Computed values

HSEsol gives lithium incorporated on the palladium sublattice (Li_Pd) in MgPd2Ag [P4/mmm] (1/16 substitution) (remark: doubtful: the average over energy may be far from the value at the Fermi level itself, and can even change the other way) a density of states within about 0.4 eV of the Fermi energy of 0.217 states/eV per atom.
PBEsol gives a neutral titanium vacancy (V_Ti) (12-fold site) in Ti3B2 [P4/mbm] (supercell size: 30 atoms) a density of states within about 0.4 eV of the Fermi energy of 0.848 states/eV per atom.
LDA predicts that a neutral calcium antisite on the lanthanum site (Ca_La) in CaLa6Te8 [I4/mmm] (supercell size: 30 atoms) (remark: doubtful) has a density of states within about 0.4 eV of the Fermi energy of 0.480 states/eV per atom.
optB88-vdW predicts that SrScPt2In [I-4m2] has a density of states within about 0.4 eV of the Fermi energy of 0.668 states/eV per atom.
LDA predicts that a neutral hydrogen interstitial (H_i) in CuCr2O4 (copper chromite) [Fd-3m] (supercell size: 28 atoms) has a density of states within about 0.4 eV of the Fermi energy of 0.521 states/eV per atom, a DOS spin polarization near EF of 94.17 %, a net spin magnetic moment per cell of 21 Bohr magnetons and a maximum site-projected spin moment of 2.607 Bohr magnetons.
HSE06 gives Cu3AsS4 [P-43m] a density of states within about 0.4 eV of the Fermi energy of 0.136 states/eV per atom.
LDA predicts that Fe substituting for V (5-fold site) in V4N3 [I4/mmm] (1 in 20) has a density of states within about 0.4 eV of the Fermi energy of 0.678 states/eV per atom, a DOS spin polarization near EF of -0.31 %, a net spin magnetic moment per cell of 3.14 Bohr magnetons and a maximum site-projected spin moment of 2.481 Bohr magnetons.
vdW-DF2 predicts that Au substituting for Pd (next to 4 Cu, 4 Mg and 6 Pd) in Mg4Pd5Cu [P4/mmm] (1 in 20) has a density of states within about 0.4 eV of the Fermi energy of 0.331 states/eV per atom.
PBEsol gives Cu4SnPb7 [P-43m] (remark: doubtful) a density of states within about 0.4 eV of the Fermi energy of 0.577 states/eV per atom.
r2SCAN gives a neutral Ru vacancy in RuIr5 [Cmmm] (36-atom cell) a density of states within about 0.4 eV of the Fermi energy of 0.916 states/eV per atom.
PBEsol gives TiMo2NbC4 [P-1] a density of states within about 0.4 eV of the Fermi energy of 0.315 states/eV per atom.
PBEsol predicts that LaThPt4Si4 [C2/m] has a density of states within about 0.4 eV of the Fermi energy of 0.576 states/eV per atom.
r2SCAN gives Sc10Sb3Te3 [P-62m] a density of states within about 0.4 eV of the Fermi energy of 0.757 states/eV per atom.
r2SCAN+rVV10 gives TaAu5 [Amm2] a density of states within about 0.4 eV of the Fermi energy of 0.485 states/eV per atom.
optPBE-vdW predicts that Sn4Si4C3Ge5 [P1] has a density of states within about 0.4 eV of the Fermi energy of 0.098 states/eV per atom.
SOGGA11 gives AlB2-type ScB2 [P6/mmm] a density of states within about 0.4 eV of the Fermi energy of 0.302 states/eV per atom.
r2SCAN+rVV10 gives a neutral carbon interstitial (C_i) in Fe4NiGa2 [R-3m] (supercell size: 28 atoms) a density of states within about 0.4 eV of the Fermi energy of 0.497 states/eV per atom, a DOS spin polarization near EF of -26.25 % and a maximum site-projected spin moment of 2.766 Bohr magnetons.
r2SCAN predicts that germanium incorporated on the carbon sublattice (Ge_C) (site 3 of 8) in WSiC2 [R3m] (3.12% Ge doping) (remark: doubtful: the cells may differ in a second way, such as a distortion that only some of them made, so their differences needn't come from the stated change) has a density of states within about 0.4 eV of the Fermi energy of 0.254 states/eV per atom.
N12 gives arsenic incorporated on the tin sublattice (As_Sn) in Zr6IrSn2 [P-62m] (1/6 substitution) a density of states within about 0.4 eV of the Fermi energy of 0.976 states/eV per atom.
r2SCAN predicts that palladium incorporated on the tin sublattice (Pd_Sn) in NiAs-type SnCu (1/16 substitution) has a density of states within about 0.4 eV of the Fermi energy of 0.335 states/eV per atom.
MS0 predicts that Sn substituting for Zr (site 1 of 2) in Zr2NbMo3N6 [P312] (1 in 6) has a density of states within about 0.4 eV of the Fermi energy of 0.360 states/eV per atom.
HSEsol predicts that Li [Immm] has a density of states within about 0.4 eV of the Fermi energy of 0.390 states/eV per atom.
r2SCAN predicts that a neutral zinc vacancy (V_Zn) (4-fold site) in La2Cu4Zn3Ga [P-4m2] (supercell size: 30 atoms) has a density of states within about 0.4 eV of the Fermi energy of 0.624 states/eV per atom.
PBEsol predicts that Au13Cu3 [Amm2] has a density of states within about 0.4 eV of the Fermi energy of 0.300 states/eV per atom.
HSE06 predicts that TiMo3Se2Te6 [P3m1] has a density of states within about 0.4 eV of the Fermi energy of 0.128 states/eV per atom.
PBEsol gives K2NiF4-type distrontium ruthenate a density of states within about 0.4 eV of the Fermi energy of 0.454 states/eV per atom.
PBEsol predicts that a neutral ruthenium antisite on the aluminum site (Ru_Al) (site 1 of 6) in WRuCu2Al6 [Amm2] (supercell size: 30 atoms) has a density of states within about 0.4 eV of the Fermi energy of 0.455 states/eV per atom.
r2SCAN gives bismuth incorporated on the silicon sublattice (Bi_Si) in Ti2CSi MAX phase (1/8 substitution) a density of states within about 0.4 eV of the Fermi energy of 0.390 states/eV per atom.
GFN1-xTB (tight binding) gives the neutral carbon self-interstitial (C_i) in Si11C [P-4m2] (supercell size: 48 atoms) a density of states within about 0.4 eV of the Fermi energy of 0.102 states/eV per atom.
HSE06 predicts that bromine incorporated on the tellurium sublattice (Br_Te) in Zr6RuTe2 [P31m] (1/6 substitution) has a density of states within about 0.4 eV of the Fermi energy of 0.553 states/eV per atom.
r2SCAN predicts that copper incorporated on the zinc sublattice (Cu_Zn) (14-fold site) in Ir4Zn3Si [I4/mmm] (1/12 substitution) has a density of states within about 0.4 eV of the Fermi energy of 0.335 states/eV per atom.
LDA predicts that La5As4Bi [I4/mmm] has a density of states within about 0.4 eV of the Fermi energy of 0.171 states/eV per atom.